We ran HSE06 on a (10-10)-oriented surface of Sn5Mg (space group P-62m) (thickness t = 9.8 Å) and found that its workfunction is 3.96 eV. When a (110)-oriented surface of ZnW2Ti3 (space group P4/mmm) (thickness t = 6.7 Å) is calculated with r2SCAN+SOC, the workfunction is 4.65 eV. We ran LDA on a (010)-oriented surface of Ni3Y2B6 (space group Cmmm) (thickness t = 4.3 Å) and found that its workfunction is 3.22 eV. We ran HISS on a (10-11)-oriented surface of Mn7Zr6 (space group R-3m) (thickness t = 12.5 Å) and found that its workfunction is 3.33 eV. When the (110) surface of WCr8 (space group I4/mmm) (12.1 Å film) is calculated with WC, the workfunction is 4.66 eV. When the (010) surface of La5CoAu2 (space group Pbam) (12.4 Å film) is calculated with HSE06, the workfunction is 2.58 eV. We ran r²SCAN on a (11-20)-oriented surface of AlNb4SiC2 (space group P-6m2) (thickness t = 4.7 Å) and found that its workfunction is 3.85 eV. We ran HSE06 on the (010) surface of YbPd2Si (space group Pnma) (3.4 Å film) and found that its workfunction is 4.55 eV. We ran LDA on a (110)-oriented surface of In2Sc3Mg (space group P4/mmm) (thickness t = 5.0 Å) and found that its workfunction is 4.19 eV. We ran r2SCAN+rVV10 on a (110)-oriented surface of Al4Cu5 (space group I4/mmm) (thickness t = 5.6 Å) (remark: doubtful: the k-mesh, or the interpolation on it, may be too coarse) and found that its workfunction is 4.43 eV. We ran PBEsol on the (100) surface of DyCo2Si2 (space group I4/mmm) (7.7 Å film) and found that its workfunction is 4.21 eV. We ran LDA on a (111)-oriented surface of L12 Rh3Ti (thickness t = 6.6 Å) and found that its workfunction is 5.22 eV. When a (010)-oriented surface of Sn2RuLa5 (space group Pbam) (thickness t = 18.7 Å) is calculated with r2SCAN+D3(BJ)+SOC, the workfunction is 2.84 eV. When a (110)-oriented surface of AgAuYMg (space group F-43m) (thickness t = 4.9 Å) is calculated with PBEsol, the workfunction is 3.43 eV. When a (10-10)-oriented surface of Ni3Pd (space group R-3m) (thickness t = 5.9 Å) is calculated with HSE06 (remark: doubtful), the workfunction is 4.35 eV. We ran PBEsol on a (001)-oriented surface of Au2VNb2 (space group I4/mmm) (thickness t = 15.2 Å) and found that its workfunction is 4.91 eV. We ran HISS on a (101)-oriented surface of Al2Ru3Mo (space group P4/mmm) (thickness t = 8.5 Å) and found that its workfunction is 4.19 eV. When a (101)-oriented surface of ScYAs (space group P4/nmm) (thickness t = 10.8 Å) is calculated with r²SCAN, the workfunction is 2.84 eV. When a (11-20)-oriented surface of ZnCuPt2 (space group R-3m) (thickness t = 6.9 Å) is calculated with optB88-vdW, the workfunction is 4.89 eV. When an isolated sheet of tin sesquiselenide (space group R-3m) (1-layer slab) is calculated with HSE06+D3(BJ) (remark: doubtful), the workfunction is 5.07 eV. We ran HSE06 on a (100)-oriented surface of SnLaMg (space group I4/mmm) (thickness t = 9.1 Å) and found that its workfunction is 3.44 eV. When a (001)-oriented surface of CuSc3 (space group Pnma) (thickness t = 9.0 Å) is calculated with HSE06, the workfunction is 3.82 eV. We ran r2SCAN+D3(BJ)-ATM on a (010)-oriented surface of Sb3Te2Se2 (space group C2/m) (thickness t = 10.7 Å) (remark: doubtful) and found that its workfunction is 4.47 eV. We ran LDA on a slab model of the (0001) surface of Co9WTa2 (≈12-Å-thick layer, film plane {111} in the underlying cubic frame, outermost Co exchanged for Ir) and found that its workfunction is 5.05 eV.